Simulation summary

- GdScWO6 (gadolinium scandium tungsten oxide) (space group P2/c): r2SCAN+U calculated smallest direct gap 3.84 eV
- BaTeCl6 (space group P6_3/m): HSE06 hybrid DFT calculated smallest direct gap 3.55 eV
- NaBaScP2 (sodium barium scandium phosphide) (space group I-4m2): HSEsol calculated smallest direct gap 1.22 eV, theoretical density 3.57 g/cc
- Y3BiO4Br4 (space group P4mm): r2SCAN+rVV10 calculated smallest direct gap 4.22 eV
- Cd3O2Cl2 (space group P2_1/c): HSE06 hybrid DFT calculated smallest direct gap 2.84 eV
- KZnCrO3 (potassium zinc chromium oxide) (space group R3m): HSE06 hybrid DFT calculated smallest direct gap 3.68 eV
- Tl2ZnSiSe4 (space group I-4): HSE06 hybrid DFT calculated smallest direct gap 2.65 eV
- LiYTe2 (lithium yttrium telluride) (space group C2/m): HSE06 hybrid DFT calculated smallest direct gap 1.85 eV, theoretical density 4.70 g/cc, E_hull (compound itself excluded from the hull) 9 meV atom⁻¹